With revPBE+D3(BJ), we obtain for the (0001) surface of hexagonal Rb3Sb in P63/mmc (16.7 Å film) (remark: doubtful: it includes the strain energy of another functional's geometry) a surface energy of 0.3 J/m2.
Calculations on a RhGe(11-20) slab in P6_3mc, No. 186 (7.4 Å thick layer) with GGA-PBE yield a surface energy of 0.7 J/m2.
With PBE+D3(BJ), we obtain for a wurtzite CdSe(10-10) slab (11.2 Å thick layer) a surface energy of 0.4 J/m2.
Calculations on the (10-10) surface of AuCu3Sn4 in P-3m1 (7.4 Å film) with MACE-MPA-0 (machine-learned potential) yield a surface energy of 0.6 J/m2.
With GGA-PBEsol, we obtain for an ordered Cd0.25Zn0.75O(11-20) slab in P3m1, No. 156 (6.6 Å thick layer) a surface energy of 0.9 J/m2.
Calculations on a NbW(010) slab in Cmme, No. 67 (6.9 Å thick layer) with GGA-PBE yield a surface energy of 2.8 J/m2.
Calculations on an AgIn(11-20) slab in P-6m2, No. 187 (9.7 Å thick layer) with GGA-PBE yield a surface energy of 0.4 J/m2.
With MACE-MPA-0 (machine-learned potential), we obtain for a hcp Ru(10-10) slab (9.3 Å thick layer) a surface energy of 2.9 J/m2.
Calculations on a Ga3PAsSb(010) slab in Cm, No. 8 (4.1 Å thick layer) with r2SCAN+D3(BJ) (remark: doubtful: it includes the strain energy of another functional's geometry) yield a surface energy of 0.6 J/m2.
With EAM (force field), we obtain for an AuAg(10-10) slab in R-3m, No. 166 (6.8 Å thick layer) a surface energy of 1.1 J/m2.
With GGA-PBEsol, we obtain for the (11-20) surface of B3N2P in P3m1 (5.5 Å film) a surface energy of 0.1 J/m2.
Calculations on a RuCoPtNi(110) slab in P4mm, No. 99 (3.7 Å thick layer) with r²SCAN (remark: doubtful: it includes the strain energy of another functional's geometry) yield a surface energy of 2.4 J/m2.
With GGA-PBEsol, we obtain for a monoclinic NiTi(010) slab (6.0 Å thick layer) a surface energy of 2.4 J/m2.
Calculations on the (100) surface of Fe2SeTe in Pmmn (3.9 Å film) with MACE-MPA-0 (machine-learned potential) yield a surface energy of 0.1 J/m2.
Calculations on a VW2Si6(010) slab in C2/m, No. 12 (4.5 Å thick layer) with r2SCAN+SOC (remark: doubtful: it includes the strain energy of another functional's geometry) yield a surface energy of 2.3 J/m2.
Calculations on the (11-20) surface of Al2CO in P-6m2 (6.9 Å film) with MACE-MPA-0 (machine-learned potential) yield a surface energy of 1.3 J/m2.
Calculations on the (001) face of cattierite (CoS2) (10.8 Å thick layer) with r²SCAN (remark: doubtful: it includes the strain energy of another functional's geometry) yield a surface energy of 0.4 J/m2.
Calculations on a ScTe2Sb3Se(11-20) slab in R3m, No. 160 (8.3 Å thick layer) with GGA-PBE yield a surface energy of -0.1 J/m2.
Calculations on a CdCl2(001) slab in Pnnm, No. 58 (5.8 Å thick layer) with PET-OMat-S (machine-learned potential) yield a surface energy of 0.3 J/m2.
Calculations on an alpha-Bi2Pd(010) slab in C2/m, No. 12 (8.7 Å thick layer) with PW91 (remark: doubtful: it includes the strain energy of another functional's geometry) yield a surface energy of 0.7 J/m2.
With r²SCAN, we obtain for the (110) surface of HfGeTe4 in Cmc21 (11.5 Å film) (remark: doubtful: it includes the strain energy of another functional's geometry) a surface energy of 0.6 J/m2.
With WC, we obtain for the (11-20) surface of YAlO3 in R-3c (5.3 Å film) (remark: doubtful: it includes the strain energy of another functional's geometry) a surface energy of 1.5 J/m2.
Calculations on an InSn(110) slab in P4/mmm, No. 123 (7.0 Å thick layer) with GGA-PBEsol (remark: doubtful: it includes the strain energy of another functional's geometry) yield a surface energy of 0.5 J/m2.
Calculations on the (110) face of hieratite (K2SiF6) (8.6 Å thick layer) with GGA-PBEsol yield a surface energy of 0.2 J/m2.
With r²SCAN, we obtain for a TaWN2(100) slab in Imm2, No. 44 (7.3 Å thick layer) a surface energy of 2.5 J/m2.
With r2SCAN+D4, we obtain for an alpha′-Ag3In(111) slab (4.9 Å thick layer) (remark: doubtful: it includes the strain energy of another functional's geometry) a surface energy of 0.9 J/m2.
Calculations on a Ca3BN3(110) slab in P4/mmm, No. 123 (10.1 Å thick layer) with GGA-PBE yield a surface energy of 0.6 J/m2.
Calculations on the (11-20) surface of NiTeSe in P3m1 (7.4 Å film) with GGA-PBEsol yield a surface energy of 0.8 J/m2.
Calculations on a RuPdGe2(010) slab in Pmn2_1, No. 31 (11.6 Å thick layer) with MACE-MPA-0 (machine-learned potential) yield a surface energy of 1.6 J/m2.
Calculations on the (11-20) surface of YAl2Ge2 in P-3m1 (4.2 Å film) with LDA (remark: doubtful: it includes the strain energy of another functional's geometry) yield a surface energy of 1.1 J/m2.
With LDA, we obtain for the (110) surface of MnAuZn2 in P4/mmm (7.8 Å film) (remark: doubtful: it includes the strain energy of another functional's geometry) a surface energy of 2.0 J/m2.
Experiment gives Ni (Fm-3m) a mean surface energy of 1.9 J/m². Calculations on the (001) surface of Ni in Fm-3m (8.7 Å film) with PW91 (remark: doubtful: it includes the strain energy of another functional's geometry) yield a surface energy of 2.2 J/m2.